crystal & space group & system & method & remark & result \\
\hline
α-cristobalite SiO$_2$(101) slab with single (Q3) silanols at a coverage of 4.9 nm⁻² & - & N atom (in C6H18N3Zr; bonded to 2 C and Zr; one of 2 alike) of the adsorbed product of the step O-Zr(NEtMe)3* + NH3 → O-Zr(NH2)(NEtMe)2* + HNEtMe (earlier: Zr(NEtMe)4 binds at O-H and loses NEtMe as HNEtMe), surface concentration Γ = 0.61 nm⁻² & r2SCAN on r2SCAN+rVV10 geometries & the product may have lower forms & ground-state QTAIM charge of N -1.29 e; Q$_{Bader}$ of N (final state, incl. core-hole charge) -1.21 e; core-hole-induced increase in the adsorbate's Bader electron count (overestimates CT) 0.12; initial-state N 1s CLS range over like atoms (max − min) 0.08 eV \\
slab of Si(111) whose top-layer atoms are each capped with one H & - & etch step (*Si)3Si• + C2F6(g) → (*Si)3SiF + CF3(CF2)(g) (the dangling bond taking F from C2F6), 1.15 nm² supercell & r2SCAN+rVV10 & its k-points omit Γ, so the gap may be too wide & vacuum-referenced highest occupied eigenvalue of the slab prior to the step -5.06 eV; position of the slab's lowest empty level prior to reaction, with the vacuum level set to zero -3.96 eV; highest occupied eigenvalue of the reacted slab, referenced to the vacuum level, with no gas-phase products present -5.25 eV \\
O interstitial near the amorphous HfO$_2$/amorphous In$_3$GaZn$_2$O$_8$ interface & - & inside the amorphous HfO$_2$ film, 5.1 Å off interface 1, +2 state bonded to 3 hafnium and 1 oxygen, -2 state bonded to 3 hafnium & HSE06 hybrid DFT & one site in one model; one charge is only metastable; the glass itself may hold the carrier; the defect moves or rebonds away from this site; a charge may be bound only by the small cell; this method missed its lab check & thermodynamic transition level ε(+2/+1) relative to the valence band maximum of amorphous In$_3$GaZn$_2$O$_8$ -0.20 eV; trap level (+2/+1) below E$_C$ of a-In$_3$GaZn$_2$O$_8$ 2.46 eV; thermodynamic transition level ε(+2/+1) relative to the valence band maximum of amorphous HfO$_2$ 0.25 eV; trap level (+2/+1) below E$_C$ of a-HfO$_2$ 5.31 eV; thermodynamic transition level ε(+1/0) relative to the valence band maximum of amorphous In$_3$GaZn$_2$O$_8$ -0.36 eV; trap level (+1/0) below E$_C$ of a-In$_3$GaZn$_2$O$_8$ 2.63 eV \\
H$_3$PO$_4$-promoted hydrolytic cleavage of the SiF$_2$-NH bond (Si–N) in cyclic SiF$_2$NH(SiH$_2$NH)$_3$ (a cluster model for silicon nitride) in water & - & explicit solvation by 3 further H2O, 1 mol dm⁻³ etchant, by an associative mechanism & ωB97M-V/SMD//B3LYP-D4 & this method missed its lab check; in ωB97M-V/SMD it lies below a neighboring minimum, so is no barrier from that side & TS5 Gibbs energy minus the sum of the isolated reactant Gibbs energies (2 H transfers, T = 25 °C) -18.7 kJ mol⁻¹; Gibbs energy of the sixth transition state relative to the separated reactants (3 H transfers, 25 °C) 8.7 kJ/mol \\
4H-SiC & - & Al$_{Si}$-Be$_{Si}$, 4H polytype, charge 0, spin 1/2, on the hexagonal site of Si and the quasi-cubic site of Si, about Cs symmetry, nucleus: Si with 4 C at 1.87 to 1.90 Å, 1.87 Å from the atom with the most spin, mean of 2 alike, the lower in isotropic coupling's size of 2 such & r2SCAN on HSE06 geometries & the ground state is unsure; may be spin-contaminated & integrated spin magnetization in the atom's Voronoi volume 0.006 electrons \\
ordered Ga$_{0.125}$Al$_{0.875}$N & Cm, monoclinic & Pd$_{Ga}$, alloy with an ordered atomic arrangement & HSE06 hybrid DFT & - & lowest thermodynamically stable charge state -3 e \\
Ir in place of one Ti atom 3.8 Å below the Si/Ti-terminated Ti5Si3(0001) surface & - & - & rev-vdW-DF2 & this method missed its lab check on pure metals & Ir_Ti defect formation energy with chemical potentials from solid Ir and solid Ti -0.23 eV \\
indium phosphide InP & - & C$_{P}$-P$_{In}$, charge 0, spin 1/2, about Cs symmetry, nucleus: In with 1 C at 2.32 Å and 3 P at 2.58 to 2.61 Å, 5.98 Å from the atom with the most spin & r2SCAN on HSE06 geometries & - & integrated spin magnetization in the atom's Voronoi volume 0.025 electrons \\